Simulation summary

With DFT (r2SCAN), we obtain for ordered Ta0.75Nb0.25Zn (I4mm, No. 107) an average volume per atom of 16.6 Å³ per atom. Calculations on Ca2Mg3ZnIn (P-1, No. 2) with DFT (PBEsol) yield an average volume per atom of 25.1 Å³ per atom. With HISS, we obtain for Si4CSn3 (Cm, No. 8) an average volume per atom of 20.3 Å³ per atom. With PET-OMat-S (machine-learned potential), we obtain for La2Sc3 (R-3m, No. 166) an average volume per atom of 28.9 Å³ per atom.